First-principles data

Compound  Symmetry  System  Functional  Result
Mg4PdPtSi2  P-6m2  -  DFT-r2SCAN  elastic modulus c11 223 GPa; elastic modulus c12 96.8 GPa; elastic modulus c13 36.3 GPa; elastic modulus c33 146 GPa; elastic modulus c44 54.9 GPa
FeIn2O6Ti  P1, no. 1  -  r2SCAN+U  Ti 3d orbital occupancy per atom 1.9; occupied Ti 3d band center relative to the valence band maximum -4.70 eV; O 2p orbital occupancy per atom 5.0; occupied O 2p band center relative to the valence band maximum -3.92 eV
Pt2ScY2  P4/mbm, no. 127  -  DFT-r2SCAN  unscreened Drude ħω_p 2.56 eV; smallest eigenvalue of the unscreened plasma frequency tensor 2.33 eV; energy of the lowest-lying plasmon 12.90 eV; plasmonic figure of merit −ε′/ε″ at 633 nm 0.29; solar absorptivity of the opaque material 41 %; visible light transmittance of a 10 nm film 30 %
As4HfNi3PdTiZr  Pm, no. 6  -  DFT-r2SCAN  zz component of the Hf electric-field-gradient tensor in its principal axis system 12.6 ×10²¹ V/m²; EFG asymmetry parameter η at the Hf site 0.87; absolute value of eQV_zz/h at the hafnium nucleus 1024 MHz; maximum hafnium nuclear quadrupole resonance (NQR) frequency 202 MHz; zz component of the Zr electric-field-gradient tensor in its principal axis system -3.81 ×10²¹ V/m²; EFG asymmetry parameter η at the Zr site 0.35
F8Pb2Tc  C2/m, no. 12  -  DFT-r2SCAN  magnetic moment 0.00 μB/atom
Cs2Na2P2Se6  C2/m, no. 12  -  r2SCAN+rVV10 shifted to the HSE06 gap  calculated absorption onset energy minus bandgap 0.66 eV; absorption threshold for vertical transitions at α = 10 μm⁻¹ 3.72 eV; absorption coefficient at 589 nm from direct transitions 0.00 per μm; ideal solar cell efficiency for a 0.5 μm thick absorber with direct absorption only 5.0 %
Ca4CuGa3  Pmm2, no. 25  -  DFT-r2SCAN  nearest-neighbour Cu–Ga distance 2.46 Å; shortest Ga–Ga distance 2.66 Å; nearest-neighbour Ca–Cu distance 3.01 Å; nearest-neighbour Ca–Ga distance 3.08 Å
Al3BaGa4  P4/mmm, no. 123  -  DFT-r2SCAN  λ at the reflectance dip 650 nm; reflectivity at the bottom of the spectral dip 64 %
Cu2Ni7Y3  R-3m, no. 166  -  DFT-r2SCAN  real part of the relative permittivity at 633 nm -7.7; absorptive part ε2 of the complex permittivity for 633 nm light 20
Ca3P4Si  Pnma, no. 62  -  DFT-HSE06  calculated Eg 1.92 eV
AlTeY3  C2/m, no. 12  -  r2SCAN+rVV10  zz component of the Al electric-field-gradient tensor in its principal axis system 1.22 ×10²¹ V/m²; EFG asymmetry parameter η at the Al site 0.35; absolute value of eQV_zz/h at the aluminum nucleus 4.32 MHz; maximum aluminum nuclear quadrupole resonance (NQR) frequency 1.26 MHz; zz component of the Te electric-field-gradient tensor in its principal axis system -4.33 ×10²¹ V/m²; EFG asymmetry parameter η at the Te site 0.49
ZnIn9Bi2  P4/mmm  -  DFT-r2SCAN  hyperbolic bandwidth 0.00 eV; mean imaginary part of the interband dielectric function from 800 to 2500 nm 88
Zr5Ni2Rh  I4/mcm  -  DFT-r2SCAN  real part of the relative permittivity at 633 nm -3.1; absorptive part ε2 of the complex permittivity for 633 nm light 22
Cs2PoCl6  Fm-3m  -  DFT-HSE06  calculated Eg 4.03 eV
UTiBr6  C2/m  -  r2SCAN+U+rVV10  zz component of the Ti electric-field-gradient tensor in its principal axis system -6.15 ×10²¹ V/m²; EFG asymmetry parameter η at the Ti site 0.11; absolute value of eQV_zz/h at the titanium nucleus 36.7 MHz; maximum titanium nuclear quadrupole resonance (NQR) frequency 7.86 MHz
Se3Ti  P21/m, no. 11  -  r2SCAN+rVV10 shifted to the HSE06 gap  n∞ 3.64; ε_inf 13.2; n at 589 nm 4.06; birefringence in the long-wavelength limit 0.808; 589 nm birefringence 1.816; absorption threshold for vertical transitions at α = 1 μm⁻¹ 1.14 eV
Ge2LaZn2  P4/nmm, no. 129  -  DFT-r2SCAN  La 5d PDOS at EF (states/eV/La atom) 0.38; La 4f PDOS at EF (states/eV/La atom) 0.13; Zn 3d PDOS at EF (states/eV/Zn atom) 0.008; Ge 4s PDOS at EF (states/eV/Ge atom) 0.031; Ge 4p PDOS at EF (states/eV/Ge atom) 0.19
Li5O6Tc  C2/m, no. 12  -  r2SCAN shifted to the HSE06 gap  calculated absorption onset energy minus bandgap 0.21 eV; absorption threshold for vertical transitions at α = 10 μm⁻¹ 2.89 eV; absorption coefficient at 589 nm from direct transitions 0.00 per μm; ideal solar cell efficiency for a 0.5 μm thick absorber with direct absorption only 7.0 %
F6K2U  P-62m, no. 189  -  r2SCAN+U  maximum spin moment within an atomic sphere 1.70 μB
Ca2NiZn  Amm2  -  DFT-r2SCAN  average Bader volume of Ca 16.4 Å³; average Bader volume of Ni 31.9 Å³; average Bader volume of Zn 30.7 Å³
Ca2PdPt4Sn3  P-4m2, no. 115  -  DFT-r2SCAN  average Ca Bader charge 1.44 e; average Pd Bader charge -0.40 e; average Pt Bader charge -1.04 e; average Sn Bader charge 0.56 e
ScMo2Al  F-43m  -  DFT-r2SCAN  real part of the relative permittivity at 633 nm -0.23; absorptive part ε2 of the complex permittivity for 633 nm light 22
C14H15NO2  Aea2, no. 41  -  r2SCAN+rVV10  electron mass parallel to the a-axis 1.6 m₀; me* along c 2.1 m₀; conduction-band effective mass along b 46 m₀
Ir4Ni4Rh3  Immm, no. 71  -  DFT-r2SCAN  (ρλ)_max (worst transport axis) 21.6 ×10⁻¹⁶ Ω m²
Pd5PtTi2  Pbam, no. 55  -  DFT-r2SCAN  intensity reflection coefficient at 450 nm 57 %; intensity reflection coefficient at 550 nm 68 %; intensity reflection coefficient at 633 nm 67 %; intensity reflection coefficient at 650 nm 66 %
CeP4Sr2Th  P2/m, no. 10  -  r2SCAN+rVV10  energy separation ΔE to the next valence band 0.00 eV
BaCa2Rh  Cmcm, no. 63  -  DFT-r2SCAN  real part of the relative permittivity at 633 nm -2.1; absorptive part ε2 of the complex permittivity for 633 nm light 14
Fe3Sc2W  P63/mmc, no. 194  -  DFT-r2SCAN  imaginary part of the interband dielectric function at 3 eV 17; imaginary part of the interband dielectric function at 5 eV 9.1
CaGeIr2Si  I4mm, no. 107  193Ir Mössbauer spectrum  DFT-r2SCAN  Ir Mössbauer isomer shift with respect to iridium metal -0.39 mm/s
KSrUCl6  P-31c  -  r2SCAN+U shifted to the HSE06 gap  absorption threshold for vertical transitions at α = 1 μm⁻¹ 3.34 eV; calculated absorption onset energy minus bandgap 0.00 eV; absorption threshold for vertical transitions at α = 10 μm⁻¹ 3.65 eV; absorption coefficient at 589 nm from direct transitions 0.00 per μm; ideal solar cell efficiency for a 0.5 μm thick absorber with direct absorption only 1.7 %
Li4MgO6Re  C2, no. 5  -  DFT-HSE06  calculated direct band gap 1.75 eV
Al3LaRh  I4mm, no. 107  -  DFT-r2SCAN  DOS at the Fermi level 0.60 per eV per atom